DFT results

[HSE06] monoclinic ordered Ta0.75Nb0.25As0.25P0.75 (Cm): energy relative to the composition-weighted average of Nb4AsP3 and Ta4AsP3 in their Cm forms = 0.238 meV atom⁻¹